Simulation summary

crystal  symmetry  theory  theoretical band gap [eV]
K<sub>2</sub>Na<sub>2</sub>PCl  #31  HSE03  0.57